First-principles data

Calculations on a Pnma IrSi(101)/Fm-3m PbS(100) Schottky contact with r2SCAN+rVV10 with HSE06 band edges (remark: this method failed a lab check: a barrier's change between two metals on one substrate) yield a Schottky barrier to the conduction band of 0.10 eV.